gas-phase reaction TaF5 + CH3SH → Ta(CH3S)F4 + HF
functional: ωB97X-D3(BJ)
length of the new tantalum–sulfur bond in the first reaction product: 2.34 Å
MBO of the newly formed Ta–S bond in product 1: 1.27
net atomic charge of Ta in the first product by Hirshfeld partitioning: 0.88 e
length of the newly formed H–F bond in the second product: 0.93 Å
Mayer bond order of the new H-F bond in the second product: 0.97